Relaxed structures from a DFT study of S on O's site in Ga2O3 (C2/m)

They can include metastable forms and reference structures, such as a clean host or a free molecule. Learned potentials proposed many of the starting structures, and made any amorphous part.

A periodic cell (Ga68O101S, charge +2), relaxed in HSE06:
170
Lattice="-3.3507 -4.5598 -11.2842 -1.3888 -12.1593 5.641 -10.8679 6.0797 -5.6454" pbc="T T T"
Ga -13.535 -1.501 -15.251
Ga -13.521 1.544 -15.265
O -13.064 -4.549 -13.494
O -13.074 -1.51 -13.481
O -13.042 1.541 -13.499
Ga -10.17 -0.004 -12.951
Ga -10.168 -3.036 -12.945
O -9.184 -1.521 -12.655
O -9.196 -4.564 -12.649
Ga -13.423 -6.063 -12.321
Ga -13.366 -3.043 -12.324
Ga -13.341 0.031 -12.33
O -5.379 -4.528 -11.71
O -11.509 -6.07 -11.639
O -11.5 -3.047 -11.634
O -11.5 -0.011 -11.643
O -7.442 -6.057 -11.062
O -13.577 -7.588 -10.928
O -13.566 -4.562 -10.921
O -7.438 -3.039 -10.935
O -13.568 -1.53 -10.919
Ga -5.509 -5.911 -10.374
Ga -11.696 -10.652 -10.235
Ga -11.713 -7.619 -10.249
Ga -11.689 -4.571 -10.232
Ga -5.554 -2.961 -10.246
Ga -11.657 -1.536 -10.24
Ga -11.67 1.521 -10.235
O -9.792 -7.662 -9.965
Ga -8.842 -6.132 -9.884
O -3.673 -6.062 -9.871
O -9.748 -1.547 -9.89
O -9.774 1.503 -9.897
O -9.749 -4.586 -9.846
Ga -8.79 -9.172 -9.616
Ga -8.741 -3.057 -9.6
Ga -8.776 -0.013 -9.622
O -12.043 -12.163 -9.073
O -12.022 -9.13 -9.084
O -12.007 -6.093 -9.085
O -5.892 -4.473 -9.114
O -12.009 -3.056 -9.078
O -5.914 -1.48 -9.071
O -12.018 -0.018 -9.096
O -11.997 3.042 -9.076
S -6.455 -7.352 -8.761
O -7.848 -6.581 -8.269
O -8.311 -12.19 -7.855
O -8.373 -9.194 -7.819
O -8.314 -3.055 -7.809
O -8.336 0.019 -7.842
Ga -5.439 -13.664 -7.303
Ga -5.468 -10.617 -7.324
Ga -11.547 -9.125 -7.316
Ga -11.555 -6.091 -7.317
Ga -5.435 -4.529 -7.337
Ga -11.545 -3.063 -7.31
Ga -5.438 -1.505 -7.302
Ga -11.536 -0.03 -7.342
Ga -11.564 3.035 -7.3
O -10.518 -7.592 -7.08
O -10.507 -4.591 -7.065
O -4.464 -12.133 -7.035
O -10.578 -10.649 -7.003
O -4.42 -9.129 -6.992
O -4.446 -3.022 -7.017
O -10.56 -1.544 -7.011
O -10.605 1.507 -6.975
O -10.595 4.561 -6.992
Ga -5.278 -7.558 -6.854
O -4.383 -5.994 -6.923
Ga -8.669 -13.696 -6.695
Ga -8.671 -10.706 -6.675
Ga -2.523 -3.024 -6.699
Ga -8.657 -1.475 -6.69
Ga -8.682 1.53 -6.669
Ga -8.687 -7.741 -6.589
Ga -8.702 -4.404 -6.497
O -6.779 -13.671 -6.006
O -6.782 -10.627 -5.997
O -12.88 -9.105 -6.014
O -12.884 -6.077 -6.028
O -6.806 -4.601 -6.05
O -6.787 -1.516 -6
O -6.794 1.522 -5.991
O -6.813 -7.609 -5.854
O -8.845 -6.076 -5.392
O -8.828 -12.162 -5.28
O -2.666 -4.539 -5.273
O -2.684 -1.519 -5.301
O -8.859 0.023 -5.268
O -8.859 3.038 -5.263
O -8.845 -9.143 -5.232
O -8.832 -2.993 -5.218
Ga -6.938 -12.136 -4.595
Ga -13.061 -7.608 -4.616
Ga -6.918 -3.006 -4.571
Ga -6.953 0.021 -4.589
Ga -6.961 3.04 -4.58
Ga -6.966 -9.127 -4.502
Ga -6.95 -6.084 -4.54
O -5.033 -15.182 -4.283
O -5.035 -12.148 -4.277
O -5.035 -9.098 -4.272
O -11.141 -7.599 -4.309
O -5.026 -6.105 -4.266
O -11.129 -4.545 -4.314
O -5.025 -3.055 -4.29
O -11.179 -1.493 -4.274
O -5.038 -0.007 -4.273
O -11.253 1.565 -4.208
Ga -4.046 -13.665 -3.984
Ga -4.05 -10.63 -3.988
Ga -10.173 -6.077 -4.005
Ga -4.029 -4.574 -4.009
Ga -4.037 -1.524 -4.028
Ga -10.205 0.034 -3.972
Ga -10.202 -9.132 -3.948
Ga -4.002 -7.609 -3.941
Ga -10.205 -3.005 -3.938
O -7.296 -4.551 -3.453
O -7.294 -10.643 -3.407
O -7.348 -7.585 -3.383
O -7.29 -1.503 -3.443
O -7.297 1.523 -3.425
O -3.551 -1.53 -2.264
O -3.574 -13.67 -2.218
O -3.584 -10.635 -2.218
O -9.745 -9.117 -2.183
O -3.571 -7.615 -2.184
O -9.732 -6.077 -2.228
O -3.582 -4.574 -2.225
O -9.71 -3.019 -2.19
O -3.583 1.523 -2.235
Ga -6.844 -4.554 -1.663
Ga -6.849 -1.511 -1.678
Ga -6.829 -10.641 -1.631
Ga -6.849 -7.604 -1.623
O -5.833 -12.154 -1.362
O -5.842 -9.116 -1.374
O -5.859 -6.078 -1.389
O -11.958 -4.542 -1.393
O -5.847 -3.032 -1.402
Ga -3.916 -12.157 -1.066
Ga -3.967 -6.102 -1.074
Ga -10.059 -4.556 -1.055
Ga -3.93 -3.039 -1.122
Ga -3.928 0.01 -1.131
Ga -3.929 -9.14 -1.041
Ga -10.067 -7.589 -1.043
O -2.017 -9.144 -0.369
O -2.037 -6.131 -0.42
O -8.185 -4.57 -0.375
O -8.194 -7.604 -0.345
O -2.043 -3.056 -0.314
O -4.082 -10.645 0.349
O -4.106 -4.596 0.328
O -4.089 -7.618 0.36
O -10.234 -6.078 0.352
Ga -2.202 -4.712 0.851
Ga -2.189 -10.648 1.026
Ga -2.217 -7.644 1.048
O -6.433 -9.132 1.36
O -6.428 -6.115 1.361
Ga -5.436 -10.645 1.632
Ga -5.434 -7.628 1.66
O -2.514 -12.162 2.174
O -2.532 -9.141 2.202
O -2.557 -6.075 2.172
Ga -2.053 -12.144 3.936

A periodic cell (Ga68O101S, charge +1, net moment 1 μB), relaxed in HSE06:
170
Lattice="-3.3507 -4.5598 -11.2842 -1.3888 -12.1593 5.641 -10.8679 6.0797 -5.6454" pbc="T T T"
Ga -13.532 -1.508 -15.261
Ga -13.516 1.542 -15.27
O -13.055 -4.559 -13.501
O -13.075 -1.515 -13.489
O -13.044 1.537 -13.502
Ga -10.172 -3.036 -12.959
Ga -10.166 -0.005 -12.953
O -9.197 -4.561 -12.683
O -9.182 -1.522 -12.664
Ga -13.405 -6.08 -12.339
Ga -13.361 -3.051 -12.331
Ga -13.347 0.024 -12.334
O -11.51 -6.081 -11.657
O -5.379 -4.527 -11.704
O -11.503 -3.038 -11.65
O -11.502 -0.007 -11.65
O -7.458 -6.038 -11.002
O -13.564 -7.595 -10.937
O -13.554 -4.566 -10.925
O -7.433 -3.028 -10.945
O -13.566 -1.527 -10.921
Ga -5.516 -5.919 -10.368
Ga -11.682 -7.61 -10.255
Ga -11.688 -10.648 -10.236
Ga -11.678 -4.57 -10.241
Ga -5.547 -2.967 -10.25
Ga -11.665 -1.532 -10.243
Ga -11.674 1.522 -10.24
O -9.761 -7.623 -9.945
O -3.658 -6.063 -9.894
O -9.762 -4.56 -9.918
O -9.757 -1.527 -9.914
O -9.772 1.511 -9.904
Ga -8.801 -6.09 -9.7
Ga -8.783 -9.147 -9.629
Ga -8.761 -3.043 -9.635
Ga -8.773 -0.004 -9.627
O -12.035 -12.163 -9.077
O -12.014 -9.124 -9.09
O -12.005 -6.092 -9.092
O -5.874 -4.48 -9.112
O -12.012 -3.051 -9.084
O -5.899 -1.479 -9.083
O -12.019 -0.012 -9.097
O -12.011 3.039 -9.083
S -6.307 -7.504 -8.863
O -8.316 -12.166 -7.854
O -8.258 -6.165 -7.909
O -8.304 -3.059 -7.858
O -8.375 -9.145 -7.832
O -8.334 -0.002 -7.848
Ga -5.449 -10.631 -7.324
Ga -11.562 -9.128 -7.315
Ga -11.564 -6.091 -7.318
Ga -5.429 -4.542 -7.333
Ga -11.542 -3.067 -7.313
Ga -5.432 -1.51 -7.312
Ga -11.534 -0.028 -7.342
Ga -11.562 3.032 -7.314
O -10.533 -4.59 -7.051
O -4.449 -12.147 -7.033
O -10.58 -10.647 -7.01
O -4.407 -9.148 -6.968
O -10.574 -7.605 -7.026
O -4.441 -3.027 -7.027
O -10.56 -1.545 -7.026
O -10.594 1.507 -6.993
O -10.59 4.557 -7
Ga -5.29 -7.576 -6.887
O -4.385 -6.014 -6.939
Ga -8.662 -13.682 -6.704
Ga -8.671 -10.663 -6.678
Ga -8.638 -4.555 -6.675
Ga -2.529 -3.028 -6.697
Ga -8.654 -1.528 -6.702
Ga -8.673 1.514 -6.683
Ga -8.692 -7.643 -6.646
O -6.771 -13.667 -6.015
O -6.777 -10.625 -6.009
O -12.896 -9.116 -6.013
O -12.898 -6.079 -6.023
O -6.769 -4.583 -6.027
O -6.778 -1.52 -6.016
O -6.787 1.518 -6.003
O -6.799 -7.607 -5.859
O -8.825 -12.153 -5.286
O -8.842 -9.126 -5.26
O -8.835 -6.083 -5.309
O -2.676 -4.548 -5.278
O -8.818 -3.048 -5.292
O -2.693 -1.521 -5.296
O -8.844 0.006 -5.281
O -8.85 3.035 -5.273
Ga -6.932 -12.134 -4.607
Ga -13.066 -7.607 -4.616
Ga -6.933 -3.039 -4.61
Ga -6.949 0.002 -4.6
Ga -6.955 3.037 -4.59
Ga -6.969 -9.117 -4.527
Ga -6.963 -6.089 -4.534
O -5.023 -15.179 -4.288
O -5.025 -12.147 -4.282
O -5.032 -9.103 -4.265
O -11.157 -7.6 -4.279
O -5.028 -6.104 -4.26
O -11.145 -4.556 -4.293
O -5.028 -3.052 -4.289
O -11.156 -1.52 -4.285
O -5.035 -0.006 -4.282
O -11.211 1.54 -4.238
Ga -4.032 -13.664 -3.99
Ga -4.038 -10.628 -3.992
Ga -10.188 -9.124 -3.968
Ga -10.174 -6.08 -3.991
Ga -4.037 -4.572 -4.005
Ga -10.16 -3.036 -3.989
Ga -4.042 -1.526 -4.011
Ga -10.183 0.008 -3.984
Ga -4.007 -7.607 -3.945
O -7.287 -1.525 -3.456
O -7.29 -10.64 -3.422
O -7.337 -7.599 -3.377
O -7.29 -4.555 -3.443
O -7.295 1.519 -3.442
O -3.572 -13.672 -2.218
O -3.579 -10.637 -2.218
O -9.736 -9.125 -2.194
O -3.567 -7.614 -2.187
O -9.726 -6.084 -2.214
O -3.582 -4.57 -2.226
O -9.706 -3.036 -2.216
O -3.569 -1.524 -2.24
O -3.585 1.524 -2.23
Ga -6.83 -4.559 -1.665
Ga -6.836 -1.52 -1.684
Ga -6.826 -10.643 -1.647
Ga -6.839 -7.61 -1.624
O -5.83 -12.156 -1.374
O -5.836 -9.124 -1.37
O -5.851 -6.086 -1.386
O -11.955 -4.552 -1.389
O -5.839 -3.039 -1.396
Ga -3.918 -12.158 -1.064
Ga -3.955 -6.097 -1.074
Ga -10.049 -4.558 -1.059
Ga -3.934 -3.038 -1.095
Ga -3.943 0.012 -1.102
Ga -3.924 -9.138 -1.042
Ga -10.063 -7.6 -1.046
O -2.018 -9.142 -0.37
O -2.027 -6.123 -0.411
O -8.169 -4.567 -0.372
O -8.185 -7.608 -0.345
O -2.043 -3.053 -0.349
O -4.085 -10.645 0.35
O -4.106 -4.611 0.313
O -4.083 -7.618 0.358
O -10.223 -6.079 0.354
Ga -2.188 -4.7 0.882
Ga -2.191 -10.653 1.03
Ga -2.199 -7.652 1.042
O -6.427 -9.126 1.363
O -6.421 -6.1 1.361
Ga -5.435 -10.644 1.637
Ga -5.427 -7.616 1.657
O -2.532 -12.166 2.18
O -2.54 -9.144 2.201
O -2.534 -6.105 2.175
Ga -2.057 -12.151 3.939
Ga -2.076 -9.114 3.973

A periodic cell (Ga68O101S), relaxed in HSE06:
170
Lattice="-3.3507 -4.5598 -11.2842 -1.3888 -12.1593 5.641 -10.8679 6.0797 -5.6454" pbc="T T T"
Ga -13.526 1.522 -15.272
O -13.068 -4.56 -13.496
O -13.083 -1.516 -13.499
O -13.076 1.514 -13.497
Ga -10.182 -3.053 -12.949
Ga -10.186 -0.014 -12.946
O -9.181 -4.571 -12.683
O -9.195 -1.533 -12.658
Ga -13.408 -6.078 -12.34
Ga -13.422 -3.033 -12.348
Ga -13.429 -0.001 -12.338
O -11.514 -6.078 -11.664
O -5.376 -4.556 -11.677
O -11.537 -3.032 -11.667
O -11.53 -0.005 -11.654
O -7.418 -6.079 -11.045
O -13.568 -7.594 -10.93
O -13.575 -4.565 -10.931
O -7.439 -3.049 -10.927
O -13.58 -1.518 -10.929
Ga -5.53 -6.081 -10.262
Ga -11.712 -4.546 -10.256
Ga -5.533 -3.029 -10.263
Ga -11.688 -1.516 -10.253
Ga -11.692 1.516 -10.252
Ga -11.681 -10.646 -10.236
Ga -11.709 -7.615 -10.247
O -9.805 -7.643 -9.98
O -9.807 -4.521 -9.988
Ga -8.877 -6.082 -9.915
O -3.623 -6.08 -9.946
O -9.776 -1.521 -9.918
O -9.781 1.515 -9.918
Ga -8.77 -9.126 -9.61
Ga -8.775 -3.036 -9.619
Ga -8.791 -0.001 -9.63
O -12.027 -12.166 -9.078
O -12.034 -9.129 -9.08
O -5.799 -7.626 -9.117
O -12.003 -6.08 -9.092
O -5.802 -4.535 -9.12
O -12.036 -3.033 -9.088
O -5.887 -1.517 -9.089
O -12.032 0 -9.09
O -12.02 3.04 -9.099
S -7.902 -6.084 -7.96
O -8.324 -12.193 -7.851
O -8.321 0.028 -7.861
O -8.335 -9.183 -7.829
O -8.337 -2.983 -7.84
Ga -5.443 -10.642 -7.304
Ga -11.571 -9.137 -7.31
Ga -5.47 -7.598 -7.303
Ga -11.552 -6.082 -7.316
Ga -5.467 -4.561 -7.308
Ga -11.573 -3.027 -7.316
Ga -5.436 -1.52 -7.313
Ga -11.572 0.008 -7.317
Ga -11.558 3.044 -7.327
O -4.45 -12.162 -7.018
O -10.584 -10.657 -7.011
O -4.463 -9.12 -7.013
O -10.578 -7.614 -7.022
O -4.475 -6.08 -7.006
O -10.579 -4.549 -7.026
O -4.456 -3.042 -7.021
O -10.583 -1.509 -7.019
O -10.575 1.522 -7.035
O -10.567 4.559 -7.038
Ga -8.673 -13.702 -6.687
Ga -8.667 -10.693 -6.688
Ga -2.545 -3.043 -6.703
Ga -8.665 -1.472 -6.699
Ga -8.668 1.533 -6.689
Ga -8.698 -7.716 -6.583
Ga -8.699 -4.449 -6.591
O -6.776 -13.686 -6.013
O -6.779 -10.663 -5.998
O -12.911 -9.128 -6.018
O -12.893 -6.082 -6.02
O -6.775 -1.502 -6.013
O -6.775 1.524 -6.007
O -6.747 -7.669 -5.923
O -6.746 -4.496 -5.93
O -8.834 -12.172 -5.282
O -2.709 -4.561 -5.288
O -8.841 -3.016 -5.26
O -2.691 -1.517 -5.307
O -8.828 0.004 -5.293
O -8.828 3.037 -5.282
O -8.841 -9.15 -5.25
O -8.826 -6.082 -5.239
Ga -6.937 -12.16 -4.598
Ga -6.917 -9.127 -4.566
Ga -13.066 -7.602 -4.616
Ga -6.946 -6.081 -4.555
Ga -6.917 -3.036 -4.583
Ga -6.933 0.006 -4.615
Ga -6.944 3.037 -4.592
O -5.01 -15.189 -4.298
O -5.025 -12.159 -4.272
O -11.156 -7.604 -4.282
O -5.034 -6.082 -4.251
O -11.154 -4.564 -4.28
O -5.014 -3.029 -4.259
O -11.161 -1.521 -4.273
O -5.025 0.006 -4.286
O -11.14 1.503 -4.299
O -5.013 -9.129 -4.241
Ga -4.038 -13.675 -3.985
Ga -4.033 -10.647 -3.974
Ga -10.191 -9.129 -3.961
Ga -4.039 -7.599 -3.974
Ga -10.175 -6.085 -3.961
Ga -4.045 -4.561 -3.989
Ga -10.187 -3.04 -3.966
Ga -4.027 -1.51 -4.016
Ga -10.162 -0.008 -3.989
Ga -10.18 3.033 -3.99
O -7.293 -1.513 -3.46
O -7.277 -10.645 -3.432
O -7.287 -7.606 -3.405
O -7.284 -4.551 -3.41
O -7.285 1.513 -3.442
O -3.541 -1.518 -2.262
O -3.575 -13.682 -2.216
O -3.567 -10.644 -2.204
O -9.711 -9.113 -2.2
O -3.582 -7.597 -2.198
O -9.716 -6.084 -2.195
O -3.58 -4.57 -2.215
O -9.712 -3.04 -2.203
O -3.579 1.52 -2.222
Ga -6.819 -10.642 -1.658
Ga -6.838 -1.52 -1.695
Ga -6.819 -7.6 -1.64
Ga -6.819 -4.553 -1.642
O -5.829 -12.162 -1.381
O -5.831 -9.124 -1.365
O -5.835 -6.077 -1.356
O -11.958 -4.559 -1.392
O -5.827 -3.025 -1.389
Ga -3.916 -12.163 -1.058
Ga -3.897 -3.036 -1.101
Ga -3.898 -0.008 -1.101
Ga -3.921 -9.121 -1.049
Ga -10.053 -7.598 -1.036
Ga -3.928 -6.078 -1.039
Ga -10.054 -4.565 -1.048
O -2.035 -9.118 -0.364
O -8.165 -7.602 -0.352
O -2.039 -6.079 -0.366
O -8.176 -4.569 -0.365
O -2.028 -3.043 -0.391
O -4.083 -10.642 0.355
O -4.089 -7.602 0.366
O -10.216 -6.082 0.362
O -4.086 -4.554 0.365
Ga -2.197 -10.642 1.036
Ga -2.205 -7.603 1.049
Ga -2.186 -4.576 1.027
O -6.422 -9.121 1.367
O -6.419 -6.083 1.379
Ga -5.428 -10.635 1.645
Ga -5.432 -7.603 1.661
O -2.533 -12.162 2.186
O -2.537 -9.126 2.199
O -2.542 -6.086 2.203
Ga -2.073 -12.161 3.96
Ga -2.086 -9.122 3.974
